When Hf2N2O in #36 is calculated with PBEsol, the ΔHf is -2.02 eV per atom. We ran LDA on Ag3CuI4 in #166 and found that its ΔHf is -0.34 eV per atom. We ran MACE-MPA-0 (machine-learned potential) on PbC3O8 in Cmmm and found that its ΔHf is -0.09 eV per atom. We ran PBE on MoNbS2Se2 in #187 (remark: doubtful: it includes the strain energy of another functional's geometry) and found that its ΔHf is -0.84 eV per atom. We ran r2SCAN on TaW2MoSe8 in Pmm2 (remark: doubtful: it includes the strain energy of another functional's geometry) and found that its ΔHf is -0.71 eV per atom. When KMgP in #129 is calculated with PET-OMat-S (machine-learned potential), the ΔHf is -0.66 eV per atom. When CoSi2V in #47 is calculated with r2SCAN, the ΔHf is -0.27 eV per atom. When GePd2 in #62 is calculated with PW91 (remark: doubtful: it includes the strain energy of another functional's geometry), the ΔHf is -0.47 eV per atom. When Ta5WN3 in Cm is calculated with MACE-MPA-0 (machine-learned potential), the ΔHf is -0.79 eV per atom. We ran PBE+U on O7SbSm2V in #74 and found that its ΔHf is -3.05 eV per atom. We ran PBE on GaInO3 in #148 and found that its ΔHf is -1.67 eV per atom. When C2SiV in #186 is calculated with r2SCAN (remark: doubtful: it includes the strain energy of another functional's geometry), the ΔHf is -0.02 eV per atom. When A15 GaNb3 in #223 is calculated with MACE-MPA-0 (machine-learned potential), the ΔHf is -0.21 eV per atom. When BInLa3 in #221 is calculated with PBE, the ΔHf is -0.18 eV per atom. When ordered ZnGeSe1.5Te1.5 in #8 is calculated with RPBE+D3 (remark: doubtful: it includes the strain energy of another functional's geometry), the ΔHf is -0.15 eV per atom. When C3HfTa2 in #71 is calculated with LAK (remark: doubtful: it includes the strain energy of another functional's geometry), the ΔHf is -0.84 eV per atom.